Simulation summary

compound	space group	system	functional	remark	energy relative to the R-3c structure [meV/atom]
ferroelectric lithium niobate	R3c	relaxed from R3c	PBE	-	-30.11
yttrium orthoaluminate	R-3c	relaxed from R3c	r2SCAN	-	0.00
rhombohedral lanthanum gallate	R-3c	relaxed from R3c	r2SCAN	doubtful: it includes the strain energy of another functional's geometry	-0.01